Crystal; Symmetry; Case; Theory; Remark; Result
gaseous CrO(OiPr)2; -; name: diisopropoxooxochromium; ωB97M-V//ωB97X-D3(BJ); not checked against measurements; adiabatic IE 8.21 eV
reaction Rh(EtCp)(chd)* → Rh(EtCp)* + chd* on Rh(211) precovered with 1.1 (EtCp) per nm²; -; 1.78 nm² cell, chd: 1,3-cyclohexadiene; r2SCAN+rVV10//rev-vdW-DF2; "the same calculation in rev-vdW-DF2 missed its lab check on clean surfaces' barriers; an adsorbate's ring lies on the surface, and has nearly left its metal; DFT didn't follow the whole path; the slab's lower magnetic state isn't used"; activation energy from the adsorbed reactant 0.27 eV
a-InGaO (In:Ga = 2:1); -; "O atom (bonded to 2 In and 1 Ga; 2.96 Å from the defect) at an O vacancy holding two H (charge +2; as one H on metal and a hydroxyl; the missing O was bonded to 2 In and 1 Ga; nearest metals Ga at 1.9 Å, In at 2.2 Å, In at 2.2 Å, In at 3.4 Å and In at 3.7 Å)"; LAK on r2SCAN geometries; "such values missed their lab check; a learned potential made the glass"; ¹⁷O quadrupolar coupling constant C_Q 4.30 MHz
gas-phase dissociation Co(CO)2(NO)(PMe3) → Co(CO)(NO)(PMe3) + CO; -; -; r2SCAN-D4//ωB97X-D3(BJ); not checked against measurements; BDE(0 K) 2.16 eV
reaction Al(EtCp)I2* → Al(EtCp)I* + I* on Al-terminated Ni2Al3(10-11); -; -; r2SCAN+rVV10//rev-vdW-DF2; "this method puts whole depositions too far uphill; an adsorbate's ring lies on the surface, and has nearly left its metal"; surface reaction energy ΔE, each adsorbate in its own cell -0.28 eV
product complex (PC) for the abstraction Ti(CH3)Cl3(g) + OH(g) → Ti(CH2)Cl3(g) + H2O(g); -; spin-1/2 state; ωB97X-D3(BJ); -; "relative entropy at 298 K and 1 bar (vs. separated reactants) -125.8 J/(mol K); r(Ti–O) for the extra bond linking the two reactants 2.29 angstrom; MBO(Ti–O) for the additional bond between reactants 1 and 2 0.34; total Hirshfeld charge of the reactant 1 fragment 0.00 e; excess of spin-up over spin-down electrons on the first reactant's atoms 1.00"
planar-constrained hexagonal h-GaN with 12.5% of the cations replaced by Be and 12.5% by Si; -; cell and ions relaxed to zero stress, single Ga36Be6Si6N48 SQS cell; DFT (LDA); not checked against measurements; energy referenced to the wurtzite polymorph 457.2 meV per formula unit
ruthenium metal; P63/mmc; random substitution of ruthenium by molybdenum, defect-to-lattice-site ratio 3.1:100; LDA on PBEsol geometries; -; density of states at the Fermi level 0.83 states/(eV atom)
bulk GaF3 crystal; R-3c; etch reaction GaF3(s) + 2 C2H6(g) → GaF(C2H5)2(g) + 2 HF(g); RPBE//r2SCAN+rVV10; only r2SCAN+rVV10 has a lab check's verdict; net reaction energy per atom removed 2.83 eV
SiO2(101) (α-cristobalite, 4.9 single silanols/nm²); -; band of the bend of OH bonded to Hf (one mode per cell) at the reacting site before the step O-Hf(C5H5)(NMe2)(OH)* + H2O → O-Hf(C5H5)(OH)2* + HNMe2 (earlier: HfCp(NMe2)3 binds at O-H and loses NMe2 as HNMe2, then H2O replaces the grafted group's NMe2 with OH, releasing HNMe2), A_cell = 1.6 nm²; rev-vdW-DF2; "not checked against measurements; less sure, as it couples to atoms that were held"; infrared band strength per cell for out-of-plane polarisation 8.5 km/mol
beta-silicon nitride; P63/m; Ga replacing Si (Ga_Si), charge-neutral, 1 unpaired spin; hybrid DFT (HSE06); its small supercell probably lowers the symmetry; "Ga self-force constant along the softest principal axis 15.5 eV/Å²; Ga self-force constant in the principal direction of intermediate stiffness 25.7 eV/Å²; on-site force constant of Ga along the stiffest direction 30.2 eV/Å²"
zinc(II) selenide; -; P replacing Se (P_Se), total magnetization (μB): 0 for q = +1, 1 for q = 0; HISS + one-dimensional multiphonon theory with HSE06 coupling; "one vibration describes it poorly; other routes probably dominate; such values missed their lab check badly, and real capture can be far faster"; direct multiphonon-emission cross section for conduction-band electron capture at 300 K, q = +1 6.1e-18 cm²